Computed values

Q: What does DFT-r2SCAN give for Zn$_4$VPN$_6$ (Cm, No. 8)?
A: The hole mass (harmonic mean over directions) is 0.950 m_e.

Q: What does DFT-HSE06 give for Sr$_3$CaSn$_2$O$_8$ (Pm, No. 6) (remark: doubtful)?
A: The hole mass (harmonic mean over directions) is 3.316 m_e.

Task: estimate the PBEsol+D3(BJ) result for Ba$_2$Ca$_4$SeS$_5$ (C2/m, No. 12).
Answer: hole mass (harmonic mean over directions) 0.471 m_e

Q: What does DFT-r2SCAN give for Al$_2$AsBi (C222, No. 21)?
A: The hole mass (harmonic mean over directions) is 0.167 m_e.

Q: What does AM05 give for MgCdZnTe$_3$ (P1, No. 1)?
A: The hole mass (harmonic mean over directions) is 0.262 m_e.

Task: estimate the r2SCAN+rVV10 result for NaNCO (R3m, No. 160) (7.5 GPa).
Answer: hole mass (harmonic mean over directions) 1.811 m_e

Task: estimate the DFT-PBEsol result for Ca$_2$As$_3$PN$_8$ (P1, No. 1) (remark: doubtful).
Answer: hole mass (harmonic mean over directions) 1.386 m_e

Task: estimate the DFT-r2SCAN result for Bi4S5Te (C2/m) (remark: doubtful).
Answer: hole mass (harmonic mean over directions) 0.405 m_e

Q: What does DFT-r2SCAN give for CaHg$_2$Zn$_2$Te$_5$ (R3m, No. 160)?
A: The hole mass (harmonic mean over directions) is 0.271 m_e.

Task: estimate the DFT-PBEsol result for MgZnGeO4 (Imma).
Answer: hole mass (harmonic mean over directions) 0.865 m_e, shear modulus (Hill average) 80.65 GPa, Young's modulus (Hill average) 207.8 GPa, highest zone-centre vibration of the computed cell 686.3 cm⁻¹, Poisson's ratio (Hill average) 0.288 and longitudinal speed of sound in a polycrystal 7.224 km/s

Q: What does DFT-PBEsol give for Rb$_2$Ra$_2$S$_2$O (Cm, No. 8) (remark: doubtful)?
A: The hole mass (harmonic mean over directions) is 1.178 m_e.

Task: estimate the DFT-r2SCAN result for In3Ga3AlAs7 (R3m).
Answer: hole mass (harmonic mean over directions) 0.086 m_e

Q: What does vdW-DF3-opt1 give for CsCaLaI$_6$ (P312, No. 149) (remark: doubtful: it relaxed to a cell whose proportions differ from the given one's by over 8%)?
A: The hole mass (harmonic mean over directions) is 1.758 m_e.

Task: estimate the optB88-vdW result for Sc$_2$InYN$_4$ (R3m, No. 160).
Answer: hole mass (harmonic mean over directions) 0.420 m_e

Task: estimate the DFT-r2SCAN result for Sr$_2$CdP$_2$ (Cmc2$_1$, No. 36).
Answer: hole mass (harmonic mean over directions) 0.383 m_e

Q: What does MS-B86bl give for In4SeS3 (Pm)?
A: The hole mass (harmonic mean over directions) is 0.319 m_e.

Q: What does DFT-PBEsol give for ZnIn$_3$AsTe$_4$ (P1, No. 1)?
A: The hole mass (harmonic mean over directions) is 0.155 m_e.

Task: estimate the DFT-PBEsol result for BaCaGe4S10 (P1).
Answer: hole mass (harmonic mean over directions) 0.559 m_e, shear modulus (Hill average) 19.59 GPa, Young's modulus (Hill average) 50.68 GPa, Poisson's ratio (Hill average) 0.293 and longitudinal speed of sound in a polycrystal 4.263 km/s

Task: estimate the DFT-r2SCAN result for K$_2$LiSb (R3m, No. 160) (remark: doubtful).
Answer: hole mass (harmonic mean over directions) 0.472 m_e

Q: What does DFT-PBEsol give for InAl$_2$P$_2$Sb (Cm, No. 8) (remark: doubtful: the gap is so narrow that the bands may be inverted)?
A: The hole mass (harmonic mean over directions) is 0.181 m_e.

Task: estimate the optPBE-vdW result for LiTiRuBi (F$\bar{4}$3m, No. 216).
Answer: hole mass (harmonic mean over directions) 0.769 m_e, shear modulus (Hill average) 37.76 GPa, Young's modulus (Hill average) 102.4 GPa, elastic constant C11 157.3 GPa and elastic constant C12 99.01 GPa

Q: What does PBEsol+D3 give for KIn$_3$F$_4$ (Pm, No. 6)?
A: The hole mass (harmonic mean over directions) is 0.767 m_e.

Task: estimate the PBEsol+D3(BJ) result for InGa$_2$AlSb$_4$ (I$\bar{4}$, No. 82) (remark: doubtful: the gap is so narrow that the bands may be inverted).
Answer: hole mass (harmonic mean over directions) 0.044 m_e

Task: estimate the DFT-r2SCAN result for AlNbO4 (I41md).
Answer: hole mass (harmonic mean over directions) 1.727 m_e, shear modulus (Hill average) 120.3 GPa, Young's modulus (Hill average) 307.3 GPa, energy relative to the C2/m structure 58.70 meV/atom and Poisson's ratio (Hill average) 0.277